Relaxed structures from a DFT study of Al on C's site at the 30° Shockley partial in C (Fd-3m)

They can include metastable forms and reference structures, such as a clean host or a free molecule. Learned potentials proposed many of the starting structures, and made any amorphous part.

The defect in the dipole's cell (AlC575, net moment 1 μB), relaxed in r2SCAN:
576
Lattice="13.4648 -12.3769 0.6472 12.7765 12.3769 -0.4994 0 0 10.0687" pbc="T T T"
C 7.863 5.903 -0.172
C 10.814 3.85 -0.056
C 16.619 4.385 -0.079
C 12.258 5.908 -0.051
C 16.61 5.915 -0.087
C 9.333 6.424 -0.104
C 18.055 6.433 -0.13
C 9.351 7.978 -0.08
C 9.402 1.78 -0.024
C 13.773 1.801 0.008
C 10.848 2.308 -0.018
C 15.208 2.324 -0.016
C 15.18 3.862 -0.047
C 12.268 4.367 -0.044
C 13.712 6.422 -0.048
C 13.722 7.961 -0.032
C 10.827 8.486 -0.034
C 15.172 8.471 -0.042
C 10.876 10.031 0.021
C 15.197 10.01 -0.005
C 12.342 10.546 0.039
C 8.116 -0.294 0.133
C 12.395 -0.261 0.082
C 9.508 0.235 0.075
C 8.142 -1.855 0.205
C 18.373 -4.411 0.311
C 6.736 -3.942 0.311
C 6.735 -2.456 0.303
C 5.281 -4.429 0.374
C 19.847 -4.027 0.406
C 3.853 -1.861 0.469
C 3.886 -0.283 0.562
C 2.505 0.249 0.626
C 21.613 -1.682 0.708
C 2.628 1.813 0.744
C 25.885 -0.262 0.768
C 24.469 0.269 0.807
C 4.129 2.313 0.806
C 21.582 -0.184 0.903
C 4.159 3.856 0.865
C 21.672 2.394 0.996
C 21.683 3.915 1.009
C 5.643 4.349 0.98
C 20.234 1.906 1.115
C 8.61 3.836 1.142
C 18.788 4.413 1.108
C 18.783 5.932 1.105
C 7.135 6.413 1.066
C 6.026 -0.438 1.202
C 7.183 1.741 1.155
C 15.946 1.815 1.243
C 8.64 2.29 1.188
C 17.373 2.347 1.197
C 13.003 3.854 1.224
C 17.35 3.882 1.167
C 10.072 4.362 1.181
C 14.449 4.372 1.213
C 10.066 5.909 1.173
C 14.438 5.909 1.205
C 11.53 6.423 1.203
C 15.886 6.423 1.185
C 11.545 7.968 1.224
C 15.891 7.955 1.195
C 13.007 8.479 1.239
C 14.573 -0.254 1.327
C 18.894 -0.193 1.307
C 11.656 0.251 1.331
C 16.003 0.272 1.298
C 11.593 1.794 1.265
C 13.035 2.314 1.256
C 13.045 10.023 1.285
C 14.498 10.537 1.283
C 11.752 -10.538 1.388
C 13.208 -10.027 1.389
C 13.24 -8.484 1.431
C 14.701 -7.976 1.447
C 11.787 -4.375 1.449
C 13.232 -3.859 1.438
C 13.195 -2.318 1.404
C 10.286 -1.816 1.416
C 14.635 -1.799 1.394
C 10.226 -0.273 1.359
C 7.347 0.2 1.351
C 10.352 -7.956 1.471
C 10.354 -6.425 1.48
C 14.711 -6.432 1.465
C 11.8 -5.912 1.459
C 16.173 -5.925 1.495
C 16.165 -4.374 1.484
C 8.886 -3.882 1.495
C 17.629 -3.862 1.525
C 8.86 -2.346 1.463
C 17.581 -2.301 1.478
C 20.227 0.434 1.474
C 19.117 -6.468 1.624
C 7.456 -5.935 1.559
C 7.451 -4.416 1.555
C 6.01 -1.91 1.55
C 20.601 -4.415 1.697
C 4.558 -3.917 1.657
C 4.574 -2.394 1.673
C 18.943 -1.685 1.667
C 22.095 -3.874 1.811
C 4.738 0.211 1.795
C 22.194 -2.311 1.904
C 1.787 -0.272 1.867
C 0.37 0.259 1.905
C 23.664 -1.822 1.964
C 23.759 -0.248 2.059
C 22.384 0.309 2.124
C 4.865 1.762 2.06
C 22.4 1.87 2.206
C 6.386 2.242 2.305
C 6.386 3.816 2.289
C 20.96 4.427 2.291
C 19.505 2.455 2.361
C 19.503 3.94 2.352
C 7.863 4.343 2.364
C 16.622 4.384 2.438
C 7.863 5.899 2.35
C 16.612 5.916 2.429
C 9.333 6.424 2.415
C 18.058 6.433 2.387
C 9.348 7.98 2.435
C 18.113 0.308 2.537
C 9.394 1.778 2.496
C 13.776 1.801 2.525
C 18.093 1.862 2.457
C 10.845 2.306 2.501
C 15.212 2.323 2.501
C 10.812 3.849 2.462
C 15.182 3.862 2.47
C 12.267 4.367 2.473
C 12.258 5.908 2.466
C 13.713 6.422 2.469
C 13.725 7.963 2.486
C 10.827 8.486 2.488
C 15.178 8.474 2.475
C 15.21 10.015 2.511
C 13.914 -10.55 2.634
C 12.402 -0.261 2.597
C 16.723 -0.238 2.582
C 9.468 0.238 2.606
C 13.834 0.258 2.576
C 10.886 10.032 2.551
C 12.344 10.545 2.569
C 11.055 -10.006 2.677
C 15.386 -10.037 2.657
C 11.074 -8.471 2.71
C 15.423 -8.494 2.707
C 12.522 -7.964 2.7
C 12.528 -6.425 2.714
C 13.981 -5.915 2.717
C 9.617 -4.387 2.741
C 13.968 -4.374 2.707
C 11.056 -3.865 2.708
C 15.42 -3.859 2.719
C 11.023 -2.326 2.675
C 15.373 -2.315 2.681
C 8.119 -1.836 2.727
C 12.457 -1.805 2.651
C 16.806 -1.788 2.694
C 8.024 -0.303 2.661
C 16.898 -7.992 2.756
C 8.184 -6.435 2.794
C 16.909 -6.44 2.774
C 9.628 -5.917 2.751
C 18.382 -5.932 2.841
C 18.38 -4.367 2.823
C 6.717 -3.899 2.833
C 6.702 -2.355 2.824
C 5.278 -4.42 2.892
C 19.859 -3.845 2.891
C 19.862 -2.266 2.871
C 3.888 -1.86 2.984
C 21.424 -1.769 3.124
C 3.991 -0.303 3.067
C 2.553 0.245 3.126
C 20.275 0.433 3.173
C 25.878 -0.261 3.301
C 21.594 -0.213 3.33
C 24.461 0.273 3.338
C 2.641 1.809 3.256
C 4.135 2.307 3.318
C 4.164 3.858 3.379
C 20.257 1.906 3.538
C 21.681 2.403 3.494
C 21.687 3.92 3.522
C 5.645 4.353 3.494
C 18.787 4.415 3.635
C 18.782 5.934 3.629
C 7.123 6.439 3.565
C 7.161 1.734 3.683
C 8.633 2.284 3.708
C 17.371 2.348 3.721
C 8.605 3.832 3.66
C 13.003 3.854 3.74
C 17.349 3.884 3.69
C 10.071 4.36 3.699
C 14.448 4.372 3.729
C 10.064 5.909 3.69
C 14.438 5.908 3.722
C 11.529 6.422 3.721
C 15.884 6.423 3.702
C 11.544 7.966 3.742
C 15.889 7.953 3.714
C 18.967 -0.198 3.761
C 11.659 0.251 3.839
C 15.996 0.27 3.827
C 11.594 1.794 3.78
C 15.944 1.815 3.766
C 13.035 2.314 3.772
C 13.008 8.478 3.757
C 13.049 10.022 3.801
C 14.503 10.537 3.799
C 11.752 -10.537 3.911
C 13.208 -10.025 3.91
C 13.239 -8.483 3.949
C 13.192 -2.318 3.922
C 10.287 -1.816 3.927
C 14.631 -1.799 3.915
C 10.233 -0.272 3.865
C 14.569 -0.255 3.852
C 7.27 0.199 3.936
C 10.353 -7.954 3.988
C 14.702 -7.974 3.965
C 10.355 -6.424 3.997
C 14.712 -6.43 3.982
C 11.8 -5.912 3.977
C 16.176 -5.92 4.012
C 11.786 -4.375 3.967
C 16.166 -4.37 4
C 8.886 -3.883 4.006
C 13.231 -3.86 3.956
C 17.632 -3.849 4.039
C 8.862 -2.346 3.974
C 17.599 -2.296 3.987
C 19.077 -1.741 4.02
C 19.118 -6.456 4.137
C 7.456 -5.935 4.068
C 7.451 -4.417 4.062
C 20.596 -4.366 4.205
C 4.554 -3.92 4.18
C 4.564 -2.401 4.209
C 5.984 -1.907 4.161
C 22.079 -3.866 4.326
C 22.114 -2.312 4.394
C 1.799 -0.272 4.375
C 4.659 0.218 4.379
C 0.38 0.259 4.412
C 23.614 -1.813 4.457
C 5.971 -0.435 4.525
C 23.698 -0.247 4.583
C 22.256 0.302 4.642
C 4.844 1.773 4.589
C 22.357 1.859 4.72
C 6.378 2.256 4.824
C 6.382 3.823 4.805
C 20.962 4.419 4.808
C 19.537 2.354 4.872
C 19.522 3.898 4.864
C 7.859 4.351 4.876
C 7.857 5.916 4.86
C 16.61 5.917 4.946
C 9.329 6.429 4.929
C 18.055 6.434 4.904
C 18.209 0.305 5.029
C 9.403 1.778 5.01
C 13.772 1.802 5.041
C 18.116 1.839 4.965
C 10.848 2.308 5.016
C 15.206 2.325 5.017
C 10.814 3.85 4.978
C 15.179 3.863 4.987
C 12.268 4.367 4.99
C 16.618 4.388 4.954
C 12.258 5.908 4.983
C 13.713 6.421 4.987
C 9.341 7.983 4.95
C 13.723 7.96 5.003
C 10.819 8.487 5
C 15.173 8.471 4.993
C 15.199 10.01 5.03
C 13.919 -10.55 5.148
C 12.393 -0.261 5.115
C 16.763 -0.241 5.083
C 9.508 0.235 5.109
C 13.824 0.258 5.093
C 10.86 10.032 5.053
C 12.336 10.546 5.074
C 11.038 -10.016 5.195
C 15.39 -10.037 5.172
C 11.066 -8.476 5.228
C 15.425 -8.494 5.222
C 12.519 -7.967 5.218
C 12.526 -6.427 5.231
C 13.981 -5.915 5.234
C 13.968 -4.373 5.224
C 11.053 -3.865 5.225
C 15.421 -3.857 5.234
C 11.018 -2.325 5.192
C 15.382 -2.312 5.19
C 8.142 -1.855 5.239
C 12.45 -1.805 5.168
C 16.834 -1.786 5.194
C 8.116 -0.294 5.167
C 16.899 -7.992 5.271
C 8.181 -6.434 5.311
C 16.91 -6.439 5.289
C 9.626 -5.917 5.269
C 9.614 -4.386 5.258
C 18.378 -4.362 5.338
C 6.736 -3.942 5.345
C 6.735 -2.456 5.337
C 18.382 -5.928 5.356
C 5.281 -4.428 5.408
C 19.853 -3.831 5.409
C 19.851 -2.252 5.379
C 3.855 -1.861 5.504
C 21.378 -1.768 5.646
C 3.887 -0.283 5.596
C 2.507 0.25 5.661
C 25.881 -0.262 5.804
C 24.461 0.268 5.841
C 2.63 1.814 5.778
C 4.13 2.315 5.839
C 21.505 -0.215 5.91
C 4.161 3.861 5.898
C 21.668 2.392 6.028
C 21.682 3.915 6.043
C 5.643 4.355 6.012
C 20.23 1.91 6.145
C 18.787 4.416 6.141
C 18.782 5.934 6.139
C 7.121 6.44 6.08
C 6.027 -0.438 6.236
C 7.183 1.741 6.189
C 8.64 2.29 6.22
C 17.369 2.355 6.224
C 8.609 3.835 6.172
C 17.348 3.886 6.197
C 10.071 4.362 6.214
C 14.448 4.372 6.247
C 10.064 5.911 6.205
C 14.438 5.909 6.239
C 11.528 6.423 6.236
C 15.885 6.424 6.219
C 15.891 7.955 6.23
C 18.884 -0.195 6.33
C 15.996 0.273 6.327
C 11.592 1.794 6.299
C 15.943 1.817 6.273
C 13.034 2.314 6.29
C 13.002 3.854 6.258
C 11.541 7.968 6.256
C 13.005 8.479 6.272
C 13.043 10.023 6.315
C 14.498 10.537 6.316
C 11.75 -10.54 6.423
C 13.207 -10.027 6.423
C 13.191 -2.318 6.434
C 14.627 -1.799 6.422
C 10.226 -0.273 6.393
C 14.568 -0.253 6.357
C 7.347 0.2 6.385
C 11.655 0.251 6.365
C 13.239 -8.484 6.465
C 10.35 -7.957 6.505
C 14.701 -7.975 6.481
C 10.353 -6.426 6.514
C 14.711 -6.431 6.498
C 11.8 -5.913 6.494
C 16.174 -5.921 6.528
C 11.786 -4.376 6.483
C 16.163 -4.372 6.515
C 8.886 -3.882 6.529
C 13.23 -3.86 6.472
C 8.86 -2.345 6.497
C 17.584 -2.299 6.495
C 10.286 -1.816 6.45
C 19.046 -1.747 6.507
C 20.211 0.438 6.494
C 7.456 -5.934 6.593
C 7.45 -4.416 6.59
C 17.624 -3.85 6.552
C 6.01 -1.91 6.585
C 19.117 -6.455 6.653
C 20.592 -4.365 6.724
C 4.559 -3.916 6.692
C 4.575 -2.394 6.707
C 22.077 -3.869 6.844
C 4.739 0.211 6.829
C 22.11 -2.321 6.906
C 1.786 -0.272 6.901
C 0.368 0.259 6.938
C 23.618 -1.819 6.965
C 23.739 -0.253 7.082
C 22.355 0.279 7.146
C 4.865 1.762 7.094
C 22.389 1.858 7.233
C 6.385 2.243 7.337
C 6.385 3.816 7.32
C 20.958 4.427 7.325
C 19.5 2.457 7.39
C 19.501 3.941 7.385
C 7.862 4.343 7.387
C 7.861 5.899 7.37
C 9.33 6.426 7.446
C 18.057 6.433 7.422
C 18.095 0.329 7.531
C 9.394 1.778 7.53
C 18.083 1.869 7.474
C 10.845 2.306 7.535
C 15.21 2.324 7.534
C 10.812 3.849 7.495
C 15.181 3.862 7.504
C 12.267 4.367 7.507
C 16.621 4.385 7.471
C 12.258 5.909 7.5
C 16.612 5.916 7.464
C 13.713 6.422 7.503
C 9.343 7.983 7.47
C 13.724 7.963 7.519
C 10.822 8.487 7.516
C 15.177 8.473 7.509
C 15.209 10.015 7.544
C 12.401 -0.261 7.631
C 16.71 -0.23 7.603
C 9.468 0.238 7.64
C 13.832 0.259 7.609
C 13.775 1.802 7.558
C 10.872 10.032 7.564
C 12.337 10.546 7.588
C 13.914 -10.55 7.667
C 11.048 -10.013 7.708
C 15.386 -10.037 7.691
C 11.07 -8.474 7.743
C 15.423 -8.494 7.74
C 12.52 -7.966 7.734
C 12.527 -6.427 7.748
C 13.966 -4.374 7.74
C 11.055 -3.865 7.743
C 15.417 -3.858 7.749
C 11.023 -2.325 7.71
C 15.364 -2.312 7.697
C 12.456 -1.805 7.684
C 16.791 -1.786 7.695
C 8.024 -0.303 7.695
C 16.897 -7.992 7.789
C 8.183 -6.435 7.828
C 16.908 -6.44 7.806
C 9.628 -5.917 7.786
C 13.98 -5.916 7.751
C 9.617 -4.387 7.775
C 8.119 -1.836 7.761
C 18.379 -5.931 7.873
C 5.278 -4.42 7.926
C 18.373 -4.366 7.854
C 6.717 -3.899 7.867
C 19.842 -3.837 7.926
C 6.702 -2.355 7.858
C 19.818 -2.25 7.862
C 3.888 -1.86 8.018
C 3.991 -0.303 8.1
C 21.396 -1.769 8.159
C 2.552 0.244 8.159
C 20.256 0.435 8.194
C 25.874 -0.262 8.328
C 2.64 1.808 8.289
C 21.574 -0.218 8.367
C 24.455 0.27 8.366
C 4.134 2.305 8.351
C 4.162 3.854 8.412
C 21.676 2.4 8.525
C 5.643 4.348 8.526
C 20.251 1.905 8.568
C 21.685 3.918 8.554
C 7.131 6.413 8.583
C 18.909 -0.162 8.727
C 7.161 1.734 8.716
C 8.632 2.285 8.741
C 8.605 3.833 8.691
C 17.349 3.883 8.724
C 10.07 4.36 8.732
C 18.787 4.414 8.669
C 10.064 5.909 8.723
C 18.782 5.933 8.664
C 15.884 6.422 8.736
C 15.889 7.953 8.748
C 11.594 1.795 8.814
C 15.942 1.816 8.799
C 13.035 2.314 8.806
C 17.369 2.349 8.75
C 13.003 3.854 8.774
C 14.449 4.371 8.764
C 14.438 5.908 8.756
C 11.529 6.422 8.753
C 11.544 7.967 8.773
C 13.007 8.479 8.788
C 13.045 10.022 8.83
C 14.501 10.536 8.829
C 11.748 -10.539 8.942
C 13.206 -10.026 8.942
C 14.632 -1.798 8.944
C 18.92 -1.642 8.879
C 10.233 -0.272 8.9
C 14.568 -0.253 8.885
C 11.66 0.251 8.874
C 15.993 0.273 8.855
C 13.238 -8.484 8.983
C 10.352 -7.955 9.021
C 14.7 -7.976 8.998
C 10.354 -6.425 9.031
C 14.71 -6.431 9.015
C 11.8 -5.912 9.011
C 16.173 -5.923 9.046
C 11.787 -4.375 9.001
C 16.165 -4.37 9.033
C 8.887 -3.883 9.04
C 13.232 -3.859 8.99
C 8.862 -2.346 9.009
C 13.194 -2.317 8.956
C 17.551 -2.276 8.974
C 10.288 -1.816 8.962
C 7.27 0.199 8.97
C 7.456 -5.935 9.103
C 7.451 -4.417 9.097
C 17.628 -3.847 9.066
C 19.115 -6.467 9.167
C 20.598 -4.416 9.242
C 4.554 -3.92 9.214
C 4.564 -2.401 9.243
C 5.984 -1.907 9.195
C 22.085 -3.875 9.371
C 22.157 -2.305 9.439
C 1.798 -0.273 9.407
C 4.659 0.217 9.413
C 0.378 0.258 9.444
C 23.637 -1.814 9.474
C 5.97 -0.435 9.559
C 23.706 -0.245 9.61
C 4.843 1.771 9.623
C 22.268 0.315 9.675
C 22.36 1.864 9.75
C 6.382 3.82 9.84
C 20.962 4.417 9.842
C 6.378 2.255 9.859
C 19.536 2.349 9.908
C 19.522 3.896 9.9
C 7.861 4.346 9.911
C 18.113 1.838 10.001
C 16.758 -0.237 10.119
C 13.827 0.258 10.129
C 18.196 0.31 10.054
C 13.917 -10.552 10.181
C 11.039 -10.014 10.227
C 15.387 -10.041 10.206
C 11.02 -2.325 10.227
C 15.383 -2.31 10.227
C 12.454 -1.805 10.203
C 16.826 -1.778 10.22
C 11.067 -8.475 10.261
C 15.422 -8.499 10.256
C 12.52 -7.966 10.251
C 16.892 -8.002 10.305
C 16.901 -6.456 10.323
C 8.181 -6.435 10.345
C 12.527 -6.426 10.265
C 9.626 -5.918 10.303
C 13.981 -5.915 10.268
C 9.614 -4.386 10.293
C 13.97 -4.372 10.258
C 11.054 -3.865 10.26
C 15.424 -3.856 10.269
Al 19.952 -2.216 10.279
C 18.36 -5.957 10.39
